[DFT (r2SCAN)] BaZnGe (space group Cmcm): N(E) within ~0.4 eV of EF = 0.278 states/eV per atom
[DFT (r2SCAN)] Zn2Ga2Sn2Sb5As (space group C2): N(E) within ~0.4 eV of EF = 0.081 states/eV per atom
[HISS] TiMo2AlC2 (space group P63/mmc): N(E) within ~0.4 eV of EF = 0.353 states/eV per atom
[DFT (PBEsol)] La2SbSe (space group C2/m): N(E) within ~0.4 eV of EF = 0.461 states/eV per atom
[BEEF-vdW] Zr2AlC (space group C2/m): N(E) within ~0.4 eV of EF = 0.414 states/eV per atom
[hybrid DFT (HSE06)] Ba2NbSnO6 (space group Fm-3m): N(E) within ~0.4 eV of EF = 0.142 states/eV per atom
[DFT (LDA)] Ag2GeTe3 (space group Cm): N(E) within ~0.4 eV of EF = 0.301 states/eV per atom
[SG4] V5In (space group Cmmm): N(E) within ~0.4 eV of EF = 0.960 states/eV per atom
[HSEsol] Mn2Pt3Cu (space group P4/mmm): N(E) within ~0.4 eV of EF = 0.291 states/eV per atom, max. atomic spin moment ms = 4.330 μ_B
[r2SCAN+D3(BJ)] Nb3MoS8 (space group R3m), +3% biaxial strain in the (0001) plane, other dimensions held: N(E) within ~0.4 eV of EF = 0.656 states/eV per atom, strain-induced change in total energy = 26.76 meV atom⁻¹, average in-plane stress (σxx + σyy)/2 (tensile > 0) = 7.022 GPa
[DFT (LDA)] Ca2Au2Ga (space group C2/m): N(E) within ~0.4 eV of EF = 0.499 states/eV per atom
[hybrid DFT (HSE06)] Hf3Rh6Zn2Ga (space group Immm), at a pressure of 10 GPa: N(E) within ~0.4 eV of EF = 0.311 states/eV per atom
[DFT (r2SCAN)] Ag4CuAu3As4 (space group I-42m): N(E) within ~0.4 eV of EF = 0.360 states/eV per atom, C11 = 99.83 GPa, C12 = 83.64 GPa, C13 = 87.51 GPa, C33 = 155.9 GPa, C44 = -3.67 GPa
[hybrid DFT (HSE06)] PtPd4Bi (space group C2/m): N(E) within ~0.4 eV of EF = 0.455 states/eV per atom
[DFT (r2SCAN)] La6As2PSb3 (space group C2/m): N(E) within ~0.4 eV of EF = 0.128 states/eV per atom
[mTASK] TiNb5W2Al4 (space group I4mm), applied [110]–[001] shear of +3.6%: N(E) within ~0.4 eV of EF = 0.612 states/eV per atom
[DFT (r2SCAN)] Sr3LaFe4C4 (space group I4mm), lattice parameters set to Ca3LaFe4C4 values: N(E) within ~0.4 eV of EF = 0.753 states/eV per atom
[DFT (PBEsol)] CaYIr2Al (space group C2): N(E) within ~0.4 eV of EF = 0.489 states/eV per atom
[r2SCAN+SOC] In3SeS (space group P2/m): N(E) within ~0.4 eV of EF = 0.203 states/eV per atom, ΔH_mix relative to In3Se2 (R-3m) and In3S2 (R-3m) = 5.216 meV atom⁻¹
[N12] Hf6CuAg5 (space group Cmm2): N(E) within ~0.4 eV of EF = 0.516 states/eV per atom
[DFT (PBEsol)] YMnFeAl2C (space group Pmmm): N(E) within ~0.4 eV of EF = 0.648 states/eV per atom, spin polarisation near the Fermi level = -22.31 %, highest Gamma-point phonon wavenumber of the calculated cell = 597.9 cm-1, max. atomic spin moment ms = 0.401 μ_B
[DFT (r2SCAN)] Cr3Si-type Nb3Pt: N(E) within ~0.4 eV of EF = 1.054 states/eV per atom
[DFT (PBEsol)] La3RhZn2 (space group P4/mmm): N(E) within ~0.4 eV of EF = 0.890 states/eV per atom, highest Gamma-point phonon wavenumber of the calculated cell = 132.7 cm-1
[r2SCAN+rVV10] HfWMo2Te8 (space group C2): N(E) within ~0.4 eV of EF = 0.523 states/eV per atom, highest Gamma-point phonon wavenumber of the calculated cell = 257.2 cm-1
[BLYP] LiRh6Si4 (space group P-6m2): N(E) within ~0.4 eV of EF = 0.502 states/eV per atom
[DFT (r2SCAN)] La4Pb3GeO4 (space group I4mm) (remark: doubtful): N(E) within ~0.4 eV of EF = 0.307 states/eV per atom
[hybrid DFT (HSE06)] SiGe7 (space group R3): N(E) within ~0.4 eV of EF = 0.117 states/eV per atom, mixing enthalpy (reference states: Si and Ge, both in space group Ia-3) = 7.828 meV atom⁻¹
[hybrid DFT (HSE06)] YHgGa2Al (space group F222): N(E) within ~0.4 eV of EF = 0.320 states/eV per atom, highest Gamma-point phonon wavenumber of the calculated cell = 287.9 cm-1
[DFT (r2SCAN)] Y6AgAu3In2 (space group I4mm): N(E) within ~0.4 eV of EF = 0.609 states/eV per atom, highest Gamma-point phonon wavenumber of the calculated cell = 174.9 cm-1, ΔH_mix relative to Y3Ag2In (P4/mmm) and Y3Au2In (P4/mmm) = -2.922 meV atom⁻¹
[DFT (PBEsol)] BaSrMg4Ag6 (space group P6/mmm), +3% equibiaxial strain in (10-10): N(E) within ~0.4 eV of EF = 0.478 states/eV per atom, average in-plane stress (σxx + σyy)/2 (tensile > 0) = 2.710 GPa
[HSE12s] Lu6In3PN2 (space group C2/m): N(E) within ~0.4 eV of EF = 0.324 states/eV per atom
[GFN1-xTB (tight binding)] ZrSnPt3Se10 (space group P3m1) (remark: doubtful: it relaxed to a cell whose proportions differ from the given one's by over 8%): N(E) within ~0.4 eV of EF = 0.532 states/eV per atom